Simulation summary

SnCr (space group #198)
functional: v2-sregTM
remark: not the ground state
mean density of states in a window of roughly ±0.2 eV centred on EF: 0.661 states/eV per atom
spin polarisation near the Fermi level: -48.32 %
largest atomic spin magnetic moment: 2.021 μ_B

AlIn4N4Sb (space group #44)
functional: DFT (PBEsol)
mean density of states in a window of roughly ±0.2 eV centred on EF: 0.246 states/eV per atom